Calculated properties

V_O near the interface of orthorhombic Hf0.5Zr0.5O2 with its (100) face on amorphous SiO2 (3.0 Å into the orthorhombic Hf0.5Zr0.5O2 from interface 2, at a site bonded to 2 Hf + 1 Zr, Fermi level at the VBM of orthorhombic Hf0.5Zr0.5O2, against O2 molecules) was studied in r2SCAN (remark: one site in one model; not converged with the cell's size; not checked against measurements), where its formation energy (q = 0) equals 6.44 eV.
Within rev-vdW-DF2, Me-amd adsorbed on Ru/Si-terminated CsCl-type RuSi(110) (Me-amd: N,N'-dimethylacetamidinate) (remark: this method missed its lab check) is found to have an energy of formation from CH4(g), NH3(g) and H2(g) of 3.12 eV.
substitutional Cl at the O site in a-InGaZnO with In:Ga:Zn = 5:1:6 (oxygen position formerly bound to gallium (1.87 Å) and zinc (2.02, 2.10, 2.14 Å), electron chemical potential at the CBM, atomic references ½Cl2 and ½O2) was studied in HSE06 (relaxed in HSE06) (remark: a learned potential made the glass; not checked against measurements; one site in one model; may include the glass's own relaxation), where its defect formation energy, q = +1 equals 1.10 eV and its defect formation energy, q = -1 equals 2.74 eV.
Within optB88-vdW//rev-vdW-DF2, Rh(CH2CHCH2)2(CH2CHCH) adsorbate on Si-terminated RhSi(011) with the MnP structure (lattice axes b < a < c) (remark: the same calculation in rev-vdW-DF2 missed its lab check) is found to have a formation energy relative to Rh(s), CH4(g) and H2(g) of 7.91 eV.
Within rev-vdW-DF2, cyclo[C(CH2CH3)(SiCl)CHCHCHCH] adsorbed on Ni/Si-terminated NiSi(010) (axes b < a < c) (remark: this method missed its lab check) is found to have an E_f (vs. CH4(g), SiH4(g), HCl(g), H2(g)) of 3.84 eV.
Within optB88-vdW//rev-vdW-DF2, Cp adsorbed on Mo(321) (remark: the same calculation in rev-vdW-DF2 missed its lab check) is found to have an E_form using CH4 gas and H2 gas as references of 3.16 eV.
Within HSE06, oxygen interstitial defect in a-Ga-Zn-O, Ga/Zn = 1/5 (peroxide configuration when the defect charge is 0, one O coordinated to Zn at 1.90 and 1.97 Å, the other to Zn at 2.07 and 2.08 Å, Fermi energy at the conduction band edge, relative to ½O2) (remark: a learned potential made the glass; not checked against measurements, and a related check on crystals missed; one site in one model) is found to have a defect formation energy, q = 0 of 0.83 eV and a defect formation energy, q = -2 of -1.40 eV.
CH2C(C)CH2(ads) on Al-terminated CuAl2(001), θ phase was studied in r²SCAN+rVV10//rev-vdW-DF2 (remark: the same calculation in rev-vdW-DF2 missed its lab check; the surface itself rearranges), where its E_form using CH4 gas and H2 gas as references equals 4.41 eV.